{"formula": "O vacancy close to the o-Hf₀.₅Zr₀.₅O₂(100)/a-Al₂O₃ heterointerface", "case": "5.1 Å into the amorphous Al2O3 from interface 1, total charge 0, reaction: the O vacancy + H2 → 2 H on its cations", "xc": "HISS", "remark": "one path at one site in one model; may include a change elsewhere in the stack; not checked against measurements", "energy of the final state relative to the neutral site alone and H2 in the gas [eV]": -1.22}